DFT results

Task: estimate the r²SCAN result for Nb$_{3}$Ni$_{7}$B$_{2}$ [R$\bar{3}$m, #166].
Answer: net magnetization 0.00 μB/atom

Q: What does HSE give for BaSnH$_{3}$ [C2/m, #12]?
A: The calculated lowest direct bandgap is 1.05 eV and the D$_{calc}$ is 4.37 g cm⁻³.

Q: What does r²SCAN give for TiIrSn [C2/m, #12]?
A: The D$_{calc}$ is 10.35 g cm⁻³, the cohesive energy E$_{c}$ is 5.68 eV atom⁻¹ and the electronic density of states at the Fermi level N(E$_{F}$) is 0.047 per eV per atom.

Task: estimate the r2SCAN+U result for inverse spinel MgGa$_{2}$O$_{4}$ [Imma, #74] (non-spin-polarized).
Answer: volume 10.1 Å³ per atom

Q: What does r²SCAN give for KBC$_{3}$N$_{3}$ [P$\bar{3}$1m, #162]?
A: The D$_{calc}$ is 1.35 g cm⁻³, the energy above the convex hull of competing phases is 399 meV/atom and the cohesive energy E$_{c}$ is 5.67 eV atom⁻¹.

Task: estimate the HSE result for Ba2AuH3 [P-3m1].
Answer: net magnetization 0.00 μB/atom

Task: estimate the HSE result for Si2O3Cl2 [P321].
Answer: calculated lowest direct bandgap 7.38 eV

Q: What does r²SCAN give for Mn7O12 [P-1]?
A: The largest atomic magnetic moment is 3.95 μ_B, the saturation magnetisation μ_0M_s is 0.00 T and the ferromagnetic stabilization energy relative to the lowest competing magnetic order is -30 meV per magnetic atom.